Simulation summary

formula & symmetry & functional & result \\
\hline
MgFeV(P2O7)2 & P1 & r²SCAN+U & C45 8.0 GPa; C46 0.4 GPa; C56 -2.8 GPa \\
orthorhombic SrPdIn & Pbcm & DFT-r2SCAN & imaginary part of the dielectric constant due to interband transitions at 0.5 eV 68; imaginary part of the dielectric constant due to interband transitions at 0.75 eV 49; imaginary part of the dielectric constant due to interband transitions at 1 eV 35; imaginary part of the dielectric constant due to interband transitions at 1.25 eV 25; imaginary part of the dielectric constant due to interband transitions at 1.5 eV 20; imaginary part of the dielectric constant due to interband transitions at 2 eV 15 \\
orthorhombic La$_{2}$ScSi$_{2}$ & Immm & DFT-r2SCAN & N(E$_{F}$) 0.51 per eV per atom \\
Pd3Ag2S & P4132 & DFT-r2SCAN & imaginary part of the dielectric constant due to interband transitions at 3 eV 12; imaginary part of the dielectric constant due to interband transitions at 5 eV 7.5 \\
K2Li2NpTe4 & C2/m & r²SCAN+rVV10 & electron effective mass along the b axis 2.6 m₀; effective mass of conduction electrons along a direction inclined 6° to the reciprocal lattice vector a* 8.7 m₀; effective mass m$_{n}$* for electrons 6° away from the c axis 26 m₀ \\
monoclinic NaIn(IO$_{3}$)$_{4}$ & P2$_{1}$/c & r²SCAN with spin–orbit coupling & energy separation of the spin-split valence bands 0.00 meV; VB spin-splitting coefficient α 0.00 eV Å; spin splitting of the conduction band 0.00 meV; conduction band spin splitting parameter α$_{c}$ 0.00 eV Å \\
monoclinic C$_{4}$H$_{6}$O$_{2}$N$_{2}$ & Pc & r²SCAN+rVV10 shifted to the HSE06 gap & lowest photon energy with direct absorption coefficient α$_{dir}$ ≥ 1 μm⁻¹ 6.81 eV; computed excess of the optical onset over the energy gap 0.33 eV; lowest photon energy with direct absorption coefficient α$_{dir}$ ≥ 10 μm⁻¹ 6.89 eV; optical absorption coefficient for vertical transitions at a wavelength of 589 nm 0.00 per μm; limiting efficiency of a 0.5-micrometre-thick solar cell based on the direct absorption spectrum 0.0 % \\
orthorhombic Sr$_{2}$Mg$_{5}$In$_{3}$ & Ibam & DFT-r2SCAN & NN Mg–In separation 2.82 Å; NN Sr–Mg separation 3.52 Å \\
rhombohedral Cs$_{3}$NaNp$_{3}$S$_{8}$ & R-3m & r²SCAN+rVV10 & avg. Bader charge (Cs) 0.81 e; avg. Bader charge (Na) 0.86 e; avg. Bader charge (Np) 2.05 e; avg. Bader charge (S) -1.18 e \\
orthorhombic Cu$_{2}$ZnGa & Pmmn & DFT-r2SCAN & imaginary part of the dielectric constant due to interband transitions at 3 eV 17; imaginary part of the dielectric constant due to interband transitions at 5 eV 6.2 \\
MgMn2V4O12 & C2 & r²SCAN+U & mean atomic volume 13.1 Å³/atom \\
Ag3In & P63/mmc & DFT-r2SCAN & perceptual lightness L* 86; a* 3; b* 0.00; chroma in the CIE L*a*b* colour space 3 \\
tetragonal SrRhPF & P4/nmm & DFT-r2SCAN & imaginary part of the dielectric constant due to interband transitions at 0.5 eV 6.9; imaginary part of the dielectric constant due to interband transitions at 0.75 eV 6.8; imaginary part of the dielectric constant due to interband transitions at 1 eV 7.4; imaginary part of the dielectric constant due to interband transitions at 1.25 eV 3.2; imaginary part of the dielectric constant due to interband transitions at 1.5 eV 1.8; imaginary part of the dielectric constant due to interband transitions at 2 eV 4.0 \\
orthorhombic Y$_{6}$Fe$_{2}$In & Immm & DFT-r2SCAN & mean atomic volume 26.5 Å³/atom \\
orthorhombic Li$_{2}$MgI$_{2}$Br$_{2}$ & Cmmm & r²SCAN+rVV10 shifted to the HSE06 gap & index of refraction for a-polarized light (589 nm) 1.99; refractive index along the b axis at 589 nm 1.97; n (E ∥ c, λ = 589 nm) 1.99 \\
triclinic RbAg$_{2}$TcCl$_{8}$ & P-1 & r²SCAN+rVV10 & mean atomic volume 24.9 Å³/atom \\